Task: estimate the DFT (r2SCAN) result for ScKF4 (C2/m, #12).
Answer: m_e*[010] 1.4 m0

Task: estimate the r2SCAN+rVV10 result for SnGaCuSe4 (I-4, #82).
Answer: in-plane electron effective mass m*_ab 0.14 m0 and electron effective mass along c 0.20 m0